Q: What does r²SCAN give for DyNiCuSi2 [P4/nmm, No. 129] (remark: 4f moments left out)?
A: The magnetization M is 0.0 μB per atom.

Q: What does HSE06+D3 give for B6O7N5H11 [P-1]?
A: The magnetization M is 0.0 μB per atom.

Q: What does r2SCAN+rVV10 give for Cd8SbAsP2I4 [P1, No. 1]?
A: The ΔHf is -0.3 eV/atom.

Task: estimate the r²SCAN result for ScVC2 [P63/mmc, No. 194] (spin-orbit: if heavy).
Answer: 300 K resistivity of 8-nm-wide square nanowires from r2SCAN, corrected for spin-orbit interaction where applicable 20.5 uOhm cm

Task: estimate the HSE06 result for Cu2Be13Te14 [P3m1, No. 156].
Answer: theoretical Eg (direct) 2.18 eV

Q: What does PBEsol give for Y2RhAg [Fm-3m, No. 225] (wavelength: 633, thickness: 10)?
A: The smallest eigenvalue of the plasma frequency tensor is 5.41 eV, the second-highest principal plasma energy divided by the highest is 1, the reflectivity at 633 nm is 41 %, the plasmonic quality factor −ε1/ε2 at 633 nm is 0.00, the CIELAB lightness is 73 and the a* is -6.

Task: estimate the r2SCAN+U result for ZnNi2O4 [I41/a, No. 88].
Answer: MFP above which phonons contribute half of κL at 300 K from the Boltzmann transport equation with r²SCAN+U 111.5 nm and four-phonon contribution to the total scattering rate of heat-carrying phonons at 300 K (BTE, r2SCAN+U) 2.6 %

Task: estimate the r²SCAN result for Zr7Hg [Fm-3m, No. 225].
Answer: theoretical bandgap energy 0.0 eV

Q: What does HSE06 give for CaBi2O6 [P42/mnm, No. 136]?
A: The theoretical bandgap energy is 0.9 eV.

Q: What does r²SCAN give for LiIn2Pb [P4/mmm, No. 123]?
A: The modulus of rigidity (G) is 14 GPa and the elastic modulus (E) is 37 GPa.

Q: What does HSE06 give for ZnBeGeSiN4 [I-4] (temperature: 300)?
A: The BTE-calculated κ_latt in the direction of easiest heat flow at 300 K (DFT-HSE06) is 61.93 W/m·K, the mean phonon thermal conductivity κph at 300 K for isotopically pure material (Boltzmann transport, HSE06) is 61.61 W/m·K, the 4ph share of the total scattering rate of heat-carrying phonons at 300 K (HSE06 phonon BTE) is 2.0 %, the phonon MFP at 50% of cumulative κL at 300 K from the HSE06 Boltzmann transport equation is 319.0 nm, the κL along a at 300 K (HSE06, BTE) is 52.13 W/m·K and the κL along b at 300 K (BTE, HSE06) is 52.13 W/m·K.

Task: estimate the Boltzmann equation in r2SCAN+U, with Zr's mass set to 183.8 result for ZrW3O8 [P3m1, No. 156] (temperature: 300, mass of: Zr, mass: 183.8).
Answer: relative coherence contribution to the lattice thermal conductivity at 300 K (BTE, r2SCAN+U, mass of one element modified) 1.75 %, 4ph share of the total scattering rate of heat-carrying phonons at 300 K (r2SCAN+U phonon BTE, mass substitution on one element) 3.4 %, phonon mean free path at 50% cumulative lattice thermal conductivity at 300 K (BTE, r2SCAN+U, one element's mass changed) 73.7 nm, a-axis phonon thermal conductivity κph at T = 300 K (Boltzmann transport, r2SCAN with Hubbard U, one element's mass artificially changed) 13.27 W/m·K, κph along b (300 K, Peierls–Boltzmann equation, r²SCAN+U, mass substitution on one element) 13.27 W/m·K and r²SCAN+U Boltzmann transport lattice thermal conductivity κ_lat along c at 300 K with one element assigned a different mass 8.53 W/m·K

Q: What does r²SCAN give for Lu2Th3Sn3B [P63/mcm, No. 193]?
A: The ΔHf is -0.7 eV/atom.

Q: What does AMSET without the carriers' screening of phonons (r2SCAN's bands fitted to HSE06's, without spin-orbit coupling) give for SnGeTe2 [R3m] (temperature: 300, bands: hse06, carriers: electrons, doping: 19)?
A: The Seebeck coefficient calculated with AMSET at 300 K and an electron concentration of 10¹⁹ cm⁻³ is -231 μV/K.

Task: estimate the Boltzmann equation in PET-MAD, on a structure that the potential relaxed and DFT didn't result for NaAuAl2Te4 [I41/acd, No. 142] (temperature: 300).
Answer: coherence fraction κC/κL at 300 K (MLIP, BTE) 50.65 %, four-phonon scattering fraction for heat-carrying phonons at 300 K (BTE, MLIP) 17.3 %, cutoff MFP giving half of the total lattice thermal conductivity at 300 K by the BTE with a machine-learned force field 19.2 nm, κ_lat (a axis, 300 K, MLIP-BTE) 0.29 W/m·K, bb component of the lattice thermal conductivity tensor at 300 K (BTE with MLIP force constants) 0.29 W/m·K and lattice thermal conductivity along the c axis at 300 K (BTE, MLIP) 0.31 W/m·K

Q: What does r²SCAN give for Hf4InSnC2 [P-6m2, No. 187]?
A: The ΔHf is -0.8 eV/atom.

Experimentally, Cu2NiTiO4 (CuFeO2 type, R-3m) has a density of 5.48 g/cm³ (X-ray density).
Task: estimate the r2SCAN+U result for Cu2NiTiO4 [P2/c, No. 13].
Answer: ρ 5.51 g/cm^3 and E_hull (compound itself excluded from the hull) 9 meV/atom

Q: What does r²SCAN give for TlPbBi2NiNb3O13 [P1, No. 1]?
A: The ΔHf is -2.1 eV/atom.

Q: What does HSE06 with spin-orbit coupling where it matters, averaged at 300 K, over all directions give for Sr4Sb2Se [Cc, No. 9] (carriers: both)?
A: The direction-averaged hole mass from HSE06 is 0.43 m_e.

Task: estimate the r²SCAN result for the (0001) surface of Hg3CrO6 [P3121, No. 152] (spin-unpolarized).
Answer: ionization energy 6.9 eV

Q: What does Meep, on r2SCAN+D4 give for GeSiTe [Cmcm, No. 63]?
A: The polarization extinction ratio (PER) of the wire grid at 365 nm is 31.6 dB and the wire-grid transmission for the passed polarisation at 365 nm is 60 %.

Task: estimate the r2SCAN+rVV10 result for the (11-20) surface of CdZn3Se4 [P63mc, No. 186].
Answer: surface energy 0.5 J/m²

Task: estimate the r²SCAN result for InAl2Sb3 [Imm2, No. 44].
Answer: ε_elec from r2SCAN 11.29

Q: What does r²SCAN give for Be2VN3 [Cc]?
A: The ρ is 3.52 g/cm^3 and the cohesive energy Ec is 5.50 eV/atom.